Calculated properties

Formula	System	Theory	Remark	Result
β-Si3N4(0001) surface with 6.0 NH2 and 6.0 NH groups per nm²	surface N atom (bonded to H and Si, and to Hf of the adsorbate; donating an H bond to N; 0.1 Å above the adsorbate-free surface's top heavy atom) beside the adsorbed product of the step N-H* + HfCp(NMe2)3 → N-Hf(C5H5)(NMe2)2* + HNMe2, adsorbed at a surface density of 0.67 × 10¹⁴ per cm²	PBEsol ΔSCF on r2SCAN+rVV10 geometries	its lab check passed, but had no case like this; the product may have lower forms	N 1s core ionization energy (relative to the vacuum level of the surface with no adsorbate, calibrated using one experimental peak) 400.71 eV; N 1s BE shift from the substrate signal 0.16 eV
α-cristobalite SiO2 (101) with silanol number α_OH = 4.9 nm⁻² (single silanols)	N atom (in C7H19HfN2O; bonded to 2 C and Hf; one of 2 alike) of the adsorbed product of the step O-Hf(NEtMe)3* + MeOH → O-Hf(NEtMe)2(OMe)* + HNEtMe (earlier: Hf(NEtMe)4 binds at O-H and loses NEtMe as HNEtMe), adsorbed at a surface density of 0.61 × 10¹⁴ per cm²	HSE06 ΔSCF on r2SCAN+rVV10 geometries	its lab check passed, but had no case like this; the product may have lower forms	N 1s core ionization energy (relative to the vacuum level of the surface with no adsorbate, calibrated using one experimental peak) 402.67 eV